Computed values

Compound	System	Theory	Remark	Shortest O–H distance between the molecule and the surface (O in the molecule, H in the surface) [Å]	net Bader charge of the adsorbed molecule [e]
GaN(0001) with 0.75 ML OH + 0.25 ML H$_{2}$O on the surface Ga atoms	Mo(CO)6 adsorbed, 1.05 nm² supercell	r²SCAN+rVV10	the polar slab has an unscreened field; the slab has a lower form	2.23	-0.01